Calculated properties

We ran r²SCAN on Ti6CuGa (Pm-3) (remark: the magnetic order is undecided) and found that its magnetization M is 0.1 μB/atom.

When monoclinic Cs₁₀Ge₄MoS₁₆ (Cm) is calculated with r²SCAN, the magnetization M is 0.0 μB/atom.

When monoclinic CoWO₃(BO₃) (P2₁/m) is calculated with r2SCAN+U, the enthalpy of formation is -1.8 eV per atom.

When tetragonal Ga₂TeSe₂ (I4₁md) is calculated with r2SCAN+rVV10, the K0 is 28 GPa.

We ran r2SCAN+DMFT at 600 K with a fixed double counting, paramagnetic on tetragonal Fe₂Rh₃Si (P4/mmm) (double counting: fixed, bands: r2scan, kelvin: 600) and found that its DMFT bandgap Eg in the PM phase is 0.0 eV, its largest long-lived local moment along one axis in paramagnetic DMFT is 2.70 Bohr magnetons and its maximum instantaneous local moment along a single axis (DMFT) is 2.90 Bohr magnetons.

When RbNaCoMnSe3 (P-1) is calculated with r²SCAN, the calculated density is 4.11 g/cc, the energy relative to competing phases is 39 meV/atom, the cohesive energy is 3.44 eV per atom and the density of states at the Fermi level is 0.14 per eV per atom.

When rhombohedral BiCu₂InTe₄ (R-3m) is calculated with r2SCAN+rVV10, the magnetization M is 0.0 μB/atom.

When ScBe2CN (P3m1) is calculated with r²SCAN, the atomic volume is 9 Å3/atom.

Experiment gives ZrO2 (phase not stated) a formation enthalpy of -1080 kJ/mol (298 K). When trigonal zirconium(IV) oxide (P3) is calculated with r²SCAN, the enthalpy of formation is -3.6 eV per atom.

When orthorhombic CoWN₂ (Cmcm) is calculated with r²SCAN, the calculated density is 11.48 g/cc, the energy relative to competing phases is 117 meV/atom and the cohesive energy is 5.80 eV per atom.

We ran DD-RSH-CAM on alpha-CF4 (C2/c) and found that its calculated smallest vertical gap relative to the band gap Eg, both from DD-RSH-CAM is 0.05 eV.

When monoclinic CaSmNiFeO₆ (Pc) is calculated with r2SCAN+U, the atomic volume is 11 Å3/atom.

We ran r²SCAN on monoclinic SrY₃HfN₅ (P2₁/m) and found that its atomic volume is 15 Å3/atom.

We ran r²SCAN on Fe3IrCd (P4/nmm) and found that its magnetization M is 1.8 μB/atom.

When monoclinic Ni₂VO₃(AsO₄) (Cc) is calculated with r2SCAN+U, the K0 is 86 GPa.

We ran r2SCAN+U on orthorhombic Fe₇SiO₁₂ (Fdd2) (remark: the magnetic order is undecided) and found that its magnetization M is 0.2 μB/atom.

We ran AFQMC on cohesion (against r2SCAN) on monoclinic Li₃Ca₂SbO₆ (C2/m) and found that its ΔE_coh (AFQMC − DFT) is -0.03 eV per atom.

When tetragonal AgHg₆AlTe₈ (P-42m) is calculated with r2SCAN+rVV10, the shear elastic modulus is 14 GPa and the modulus of elasticity in tension is 38 GPa.

When Mn5AgGe4 (Cm) is calculated with r²SCAN, the calculated density is 7.20 g/cc, the energy relative to competing phases is 78 meV/atom, the cohesive energy is 3.53 eV per atom and the density of states at the Fermi level is 0.45 per eV per atom.

When monoclinic HfWO₄ (P2₁/c) is calculated with r²SCAN, the calculated density is 9.97 g/cc, the energy relative to competing phases is 37 meV/atom, the cohesive energy is 7.20 eV per atom and the density of states at the Fermi level is 0.09 per eV per atom.

When orthorhombic Y₂FeSn₄ (Amm2) is calculated with r²SCAN, the calculated Eg is 0.0 eV.

When CuFeO2 (P41212) is calculated with the RPA on the spins' coupling (on r2SCAN+U's orbitals), the E_AFM − EFM (RPA) is -237 meV per magnetic atom and the single-anion-mediated magnetic coupling from the RPA is -59.2 meV.

When CdHf2O5 (C2/c) is calculated with a learned potential, on a structure that the potential relaxed and DFT didn't, the volume after relaxation with a machine-learning interatomic potential instead of DFT is 12.46 Å3/atom, the MLIP formation energy (MLIP-relaxed structure, no DFT relaxation) is -3.156 eV per atom and the energy relative to competing phases from a machine-learning potential, on a geometry optimized with the potential but not with DFT is 101 meV/atom.

We ran r²SCAN on cubic ScTi₇Fe₈ (Pm-3m) and found that its calculated density is 6.64 g/cc, its energy relative to competing phases is 41 meV/atom, its cohesive energy is 4.81 eV per atom and its density of states at the Fermi level is 0.20 per eV per atom.